Computed values

K3CuO2 in P4_12_12, tetragonal by DFT-r2SCAN -> average electron effective mass 0.67 m₀
Na2MnNpS4 in P2/m by DFT-r2SCAN -> average electron effective mass 5.10 m₀
Fr2US4 in I4/mmm, tetragonal by r2SCAN+rVV10 -> average electron effective mass 2.40 m₀
Rb2PrGdO4 in P-3m1, trigonal by DFT-r2SCAN -> average electron effective mass 0.82 m₀
K2HfSnS4 in P2/m, monoclinic by r2SCAN+rVV10 -> average electron effective mass 0.66 m₀
Rb2NaScI6 in Fm-3m by r2SCAN+rVV10 -> average electron effective mass 2.40 m₀
K2Pb2Ti2O7 in P-3, trigonal by DFT-r2SCAN -> average electron effective mass 0.73 m₀
CrSbTe3 in Pnma, orthorhombic by r2SCAN+rVV10 -> average electron effective mass 1.30 m₀
Sr7SnN6 in Pbcn, orthorhombic by DFT-r2SCAN -> average electron effective mass 0.28 m₀
C6H16GeI2P2 in P-1, triclinic by r2SCAN+rVV10 -> average electron effective mass 1.00 m₀
CuMg30MnO32 in P4/mmm, tetragonal by r2SCAN+U -> average electron effective mass 0.99 m₀
DyBiBr6 in C2, monoclinic by r2SCAN+rVV10 -> average electron effective mass 2.20 m₀